Calculated properties

monoclinic MgTl2Cl4 in C2/m, no. 12, Cl-site O (O_{Cl}) (2-fold site), 12.5% O | OFR2 | total magnetization of the cell: 1 Bohr magnetons | largest atomic spin magnetic moment: 0.714 Bohr magnetons
MgCd2Zn3S6 in P3m1, As substituting for S (site 3 of 6), 1 in 24 | r2SCAN meta-GGA (remark: doubtful: the moment doesn't fit the electron count, so bands are partly filled on this k-mesh) | total magnetization of the cell: 0.778 Bohr magnetons | largest atomic spin magnetic moment: 0.251 Bohr magnetons
monoclinic InGaSe3 in C2/m, no. 12, Ga-site Hg (Hg_{Ga}), 1 in 6 | TPSSh (remark: doubtful) | total magnetization of the cell: 0.500 Bohr magnetons | largest atomic spin magnetic moment: 0.079 Bohr magnetons
rhombohedral SrMgS2O8 in R-3, no. 148, O-site F (F_{O}) (3-fold site), 1 in 24 | DFT (PBEsol) (remark: doubtful: the cell isn't fully relaxed) | total magnetization of the cell: 1 Bohr magnetons | largest atomic spin magnetic moment: 0.159 Bohr magnetons
orthorhombic NbVO5 in Pnma, no. 62, vanadium-site Mn (Mn_{V}), 1 in 4 | DFT (PBEsol) | total magnetization of the cell: 2 Bohr magnetons | largest atomic spin magnetic moment: 1.270 Bohr magnetons
indium antimonide-I, In-site Gd (Gd_{In}), 25% Gd | r2SCAN meta-GGA | total magnetization of the cell: 7 Bohr magnetons | largest atomic spin magnetic moment: 7.116 Bohr magnetons
SrSnO3 in P21/m, neutral Sr vacancy, 30-atom cell | DFT (PBEsol) | total magnetization of the cell: 2 Bohr magnetons | largest atomic spin magnetic moment: 0.395 Bohr magnetons
monoclinic In2GaAl3P6 in C2, no. 5, neutral P vacancy (V_{P}) (next to 2 Al and 2 In), 36-atom cell | DFT (PBEsol) (remark: doubtful: the moment doesn't fit the electron count, so bands are partly filled on this k-mesh) | total magnetization of the cell: 0.833 Bohr magnetons | largest atomic spin magnetic moment: 0.079 Bohr magnetons
monoclinic chromium pentafluoride (CrF5) in C2/c, no. 15, F-site Cl (Cl_{F}) (site 2 of 3), 1 in 30 | LDA+U | total magnetization of the cell: 6 Bohr magnetons
monoclinic CdInGaO4 in Cm, no. 8, neutral Cd vacancy (V_{Cd}), 28-atom cell | r2SCAN meta-GGA | total magnetization of the cell: 2 Bohr magnetons | largest atomic spin magnetic moment: 0.372 Bohr magnetons
In4Ga3PAs6 in P1, neutral As interstitial, 28-atom cell | DFT (PBEsol) (remark: doubtful) | total magnetization of the cell: 0.220 Bohr magnetons | largest atomic spin magnetic moment: 0.049 Bohr magnetons
monoclinic CuSnBiSe3 in P21/m, no. 11, neutral Sn vacancy (V_{Sn}), 24-atom cell | HSE06 hybrid DFT (remark: doubtful) | total magnetization of the cell: 0.000 Bohr magnetons
Rb2TiBr6 in Fm-3m, Sb substituting for Ti, 1 in 4 | DFT-LDA (remark: doubtful) | total magnetization of the cell: 0.497 Bohr magnetons | largest atomic spin magnetic moment: 0.083 Bohr magnetons
ScAlNb2O8 in Cm, neutral Al-on-Nb antisite (5-fold site), 36-atom cell | MS-B86bl | total magnetization of the cell: 2 Bohr magnetons | largest atomic spin magnetic moment: 0.684 Bohr magnetons
Ga2GeO5 in Pnnm, Re substituting for Ga (6-fold site), 1 in 8 | r2SCAN+D3(BJ)-ATM (remark: doubtful: the moment doesn't fit the electron count, so bands are partly filled on this k-mesh) | total magnetization of the cell: 2.292 Bohr magnetons | largest atomic spin magnetic moment: 1.306 Bohr magnetons
Na2MnSnSe4 in I-4, Al substituting for Mn, 1 in 4 | r2SCAN+rVV10 (remark: doubtful: the moment doesn't fit the electron count, so bands are partly filled on this k-mesh) | total magnetization of the cell: 4.25 Bohr magnetons | largest atomic spin magnetic moment: 4.445 Bohr magnetons
triclinic silver dichromate (Ag2Cr2O7) in P-1, no. 2, Ag-site Pb (Pb_{Ag}) (5-fold site), 1 in 8 | r2SCAN meta-GGA | total magnetization of the cell: 1 Bohr magnetons | largest atomic spin magnetic moment: 0.741 Bohr magnetons
Ga7Te10 in R32, Zr substituting for Ga (site 1 of 3), 1 in 14 | DFT (PBEsol) (remark: doubtful) | total magnetization of the cell: 0.496 Bohr magnetons | largest atomic spin magnetic moment: 0.178 Bohr magnetons
monoclinic Ba2VO4 in P21/c, no. 14, O-site Br (Br_{O}) (site 4 of 4), 1 in 16 | r2SCAN+D3(BJ)-ATM | total magnetization of the cell: 5 Bohr magnetons | largest atomic spin magnetic moment: 1.229 Bohr magnetons
monoclinic Cs4HClBr2 in P2/m, no. 10, Br-site S (S_{Br}) (site 2 of 2), 1 in 8 | r2SCAN meta-GGA | total magnetization of the cell: 1 Bohr magnetons | largest atomic spin magnetic moment: 0.818 Bohr magnetons
Heusler FeCo2Ge in Fm-3m, Pt substituting for Co, 1 in 16 | r2SCAN meta-GGA | total magnetization of the cell: 48.98 Bohr magnetons | largest atomic spin magnetic moment: 3.204 Bohr magnetons
orthorhombic Mg3HgS4 in Cmmm, no. 65, S-site As (As_{S}) (next to 2 Hg and 4 Mg), 1 in 16 | DFT (PBEsol) (remark: doubtful) | total magnetization of the cell: 0.181 Bohr magnetons | largest atomic spin magnetic moment: 0.036 Bohr magnetons
A15 Nb3In, Nb-site Cr (Cr_{Nb}), 1 in 24 | DFT (PBEsol) (remark: doubtful) | total magnetization of the cell: 3.045 Bohr magnetons
Pt3SnSeS7 in P1, N substituting for S (site 2 of 7), 1 in 28 | DFT (PBEsol) | total magnetization of the cell: 1 Bohr magnetons | largest atomic spin magnetic moment: 0.741 Bohr magnetons
trigonal Ga6SbAs5 in P31m, no. 157, neutral As vacancy (V_{As}) (site 1 of 2), 36-atom cell | DFT (PBEsol) (remark: doubtful) | total magnetization of the cell: 0.226 Bohr magnetons | largest atomic spin magnetic moment: 0.015 Bohr magnetons
trigonal Li2TeCl6 in P-31m, no. 162, neutral Cl vacancy (V_{Cl}), 27-atom cell | rVV10 | total magnetization of the cell: 1 Bohr magnetons | largest atomic spin magnetic moment: 0.348 Bohr magnetons
beta-plutonium sesquioxide, neutral Pu vacancy (V_{Pu}), 30-atom cell | DFT (PBEsol) | total magnetization of the cell: 52 Bohr magnetons | largest atomic spin magnetic moment: 4.069 Bohr magnetons
orthorhombic B5P2As2Sb in Imm2, no. 44, B-site Hg (Hg_{B}) (next to 2 As and 2 Sb), 1 in 25 | DFT (PBEsol) (remark: doubtful: the moment doesn't fit the electron count, so bands are partly filled on this k-mesh) | total magnetization of the cell: 0.546 Bohr magnetons | largest atomic spin magnetic moment: 0.038 Bohr magnetons
hexagonal Y3MnAlS7 in P63, no. 173, S-site Bi (Bi_{S}) (site 3 of 3), 1 in 14 | DFT (PBEsol) (remark: not the ground state; doubtful: the moment doesn't fit the electron count, so bands are partly filled on this k-mesh) | total magnetization of the cell: 8.5 Bohr magnetons | largest atomic spin magnetic moment: 3.744 Bohr magnetons
cubic Y4ZnSe3 in Pm-3m, no. 221, Zn-site Ni (Ni_{Zn}), 1 in 4 | r2SCAN meta-GGA (remark: doubtful: the moment doesn't fit the electron count, so bands are partly filled on this k-mesh) | total magnetization of the cell: 4.845 Bohr magnetons | largest atomic spin magnetic moment: 0.234 Bohr magnetons
rhombohedral zinc oxide (ZnO) in R3m, no. 160, O-site N (N_{O}) (site 3 of 4), 25% N | r2SCAN meta-GGA (remark: doubtful) | total magnetization of the cell: 0.317 Bohr magnetons | largest atomic spin magnetic moment: 0.218 Bohr magnetons
rhombohedral Ca2BiI in R-3m, no. 166, neutral I vacancy (V_{I}), 28-atom cell | DFT (PBEsol) | total magnetization of the cell: 1 Bohr magnetons | largest atomic spin magnetic moment: 0.010 Bohr magnetons